Task: estimate the r²SCAN result for Ca2Ag2Ge [C2/c].
Answer: n(Ag 4d) per atom summed over filled states 9.9, centroid of the occupied Ag 4d PDOS (E$_{F}$ = 0) -5.33 eV, n(Ge 4s) per atom summed over filled states 1.7, centroid of the occupied Ge 4s PDOS (E$_{F}$ = 0) -8.37 eV, n(Ge 4p) per atom summed over filled states 4.0 and centroid of the occupied Ge 4p PDOS (E$_{F}$ = 0) -2.22 eV

Task: estimate the HSE result for C1 F2 Gd1 K1 O3 [#70].
Answer: calculated bandgap energy 6.82 eV

Task: estimate the r²SCAN result for Ni3 Sc1 Si2 [#191].
Answer: 3d-projected local density of states at the Fermi level per eV per scandium atom 0.81, 3d-projected local density of states at the Fermi level per eV per nickel atom 0.59 and 3p-projected local density of states at the Fermi level per eV per silicon atom 0.32

Q: What does r²SCAN give for Ti4SnC2 [R-3m]?
A: The 3d-projected local density of states at the Fermi level per eV per titanium atom is 0.66, the 5s-projected local density of states at the Fermi level per eV per tin atom is 0.019, the 5p-projected local density of states at the Fermi level per eV per tin atom is 0.14 and the 2p-projected local density of states at the Fermi level per eV per carbon atom is 0.059.

Task: estimate the r²SCAN result for As1 Pd1 Se1 [#198].
Answer: intraband plasma frequency 3.52 eV, root-mean-square Fermi velocity 4.06 ×10⁵ m/s and ρλ 17.9 ×10⁻¹⁶ Ω m²

Task: estimate the r²SCAN result for In1 Mg5 Rh6 [#71].
Answer: N(E$_{F}$) 0.42 per eV per atom

Task: estimate the r²SCAN result for Au3 Zr5 [#123].
Answer: elastic stiffness C11 180 GPa, elastic stiffness C12 85.8 GPa, elastic stiffness C13 119 GPa, elastic stiffness C33 151 GPa, elastic stiffness C44 59.9 GPa and elastic stiffness C66 37.9 GPa

Q: What does r2SCAN+rVV10 give for As6 Cs3 Pa1 U2 [#12]?
A: The formation energy from the elements is -0.87 eV per atom.

Task: estimate the r²SCAN result for Mg1 Ni2 Sc8 [#12].
Answer: unsigned quadrupole coupling constant (QCC) of Ni 26.8 MHz and highest nuclear quadrupole resonance frequency of nickel 13.4 MHz

Q: What does r²SCAN give for Ca8Au2Sn [C2/m]?
A: The intraband plasma frequency is 2.13 eV, the root-mean-square Fermi velocity is 3.25 ×10⁵ m/s, the ρλ is 38.3 ×10⁻¹⁶ Ω m², the minimum unscreened plasma frequency is 1.87 eV, the ω$_{p}$,max is 2.33 eV and the ρ$_{0λ}$ along the best axis is 33.1 ×10⁻¹⁶ Ω m².

Task: estimate the r²SCAN result for PrCuO2 [R-3m].
Answer: hole effective mass in the ab plane 4.1 m_0 and c-axis hole effective mass 1.1 m_0

Task: estimate the r²SCAN result for B4 Mn1 Nb1 Ta1 [#44].
Answer: intraband plasma frequency 4.15 eV, root-mean-square Fermi velocity 5.11 ×10⁵ m/s, ρλ 15.4 ×10⁻¹⁶ Ω m², minimum unscreened plasma frequency 3.57 eV, ω$_{p}$,max 4.68 eV and ρ$_{0λ}$ along the best axis 12.0 ×10⁻¹⁶ Ω m²

Task: estimate the r²SCAN result for Ir1 La2 Pt1 [#11].
Answer: n(Pt 5d) per atom summed over filled states 9.0 and centroid of the occupied Pt 5d PDOS (E$_{F}$ = 0) -3.36 eV

Q: What does r2SCAN+rVV10 give for Ge1 Mg1 Se4 Tl2 [#121]?
A: The hole effective mass in the ab plane is 0.39 m_0 and the c-axis hole effective mass is 5.0 m_0.

Task: estimate the r²SCAN result for Mg6ZrBi [Amm2].
Answer: elastic stiffness C11 82.5 GPa, elastic stiffness C12 45.9 GPa, elastic stiffness C13 26.8 GPa, elastic stiffness C22 58.5 GPa, elastic stiffness C23 38.3 GPa and elastic stiffness C33 76.3 GPa

Q: What does r²SCAN give for Al1 B1 V1 [#63]?
A: The formation energy from the elements is -0.58 eV per atom.

Q: What does r2SCAN+rVV10 give for Al3 Ba3 P5 [#167]?
A: The average Bader charge of Ba is 1.40 e, the average Bader charge of Al is 2.13 e and the average Bader charge of P is -2.12 e.

Q: What does HSE give for PmCmV$_{2}$O$_{8}$ [#119] (remark: 4f levels left out)?
A: The calculated bandgap energy is 4.13 eV.

Q: What does r²SCAN give for In1 O1 Y3 [#129]?
A: The n(O 2p) per atom summed over filled states is 4.9 and the centroid of the occupied O 2p PDOS (E$_{F}$ = 0) is -6.14 eV.

Task: estimate the r²SCAN result for Ni2Ge3S3 [R-3].
Answer: centroid of the occupied S 3p PDOS (E$_{F}$ = 0) -4.83 eV

Q: What does r²SCAN give for Cu2 La3 O8 Y1 [#99]?
A: The spacing between the uppermost valence band and the next one of like spin is 0.09 eV.

Task: estimate the r²SCAN result for C4 Sc1 Ta1 Zr2 [#10].
Answer: reflectance (λ = 450 nm) 40 %, reflectance (λ = 550 nm) 43 %, reflectance (λ = 633 nm) 46 % and reflectance (λ = 650 nm) 46 %

Task: estimate the r²SCAN result for Lu1 O7 Rb3 Si2 [#194].
Answer: electron band mass 0.55 m_0

Q: What does r²SCAN give for B6 Ni21 Yb2 [#225]?
A: The average volume of ytterbium atoms by Bader partitioning is 12.7 Å3, the average volume of nickel atoms by Bader partitioning is 10.7 Å3 and the average volume of boron atoms by Bader partitioning is 7.3 Å3.

Q: What does r²SCAN give for Ca1 La1 Zn10 [#47]?
A: The ε″ (interband, 3 eV) is 13 and the ε″ (interband, 5 eV) is 5.7.

Task: estimate the r2SCAN+rVV10 result for Ag1 At1 In2 Po3 [#8].
Answer: main component V$_{zz}$ of the EFG tensor at Ag -4.50 ×10²¹ V/m², η$_{Q}$(Ag) 0.28, main component V$_{zz}$ of the EFG tensor at At 104 ×10²¹ V/m² and η$_{Q}$(At) 0.67

Q: What does r²SCAN give for Ru2 Sc2 Zr3 [#12]?
A: The N(E$_{F}$) is 0.97 per eV per atom.

Task: estimate the r2SCAN+U result for Na2NiPd2O6 [C2/m].
Answer: electron effective mass at 15° from [10$\bar{1}$] 1.7 m_0, effective electron mass in the b direction 1.8 m_0 and electron effective mass at 11° from [101] 4.0 m_0

Task: estimate the r²SCAN result for Hf4C2AsP [P-6m2].
Answer: λ$_{dip}$ (reflectance) 480 nm and minimum reflectance of the dip 38 %

Q: What does r2SCAN + spin-orbit coupling give for F2 Na1 [#71]?
A: The orbital moment per F atom for M ∥ [0 1 0.20] is 0.000 Bohr magnetons and the F orbital magnetic moment (spin quantization axis along a) is 0.004 Bohr magnetons.

Task: estimate the r²SCAN result for Ca2 Np1 O6 Pb1 [#146].
Answer: electron band mass 44.00 m_0

Task: estimate the r²SCAN result for BaP2O6 [P212121].
Answer: average Bader charge of Ba 1.73 e, average Bader charge of P 3.85 e and average Bader charge of O -1.57 e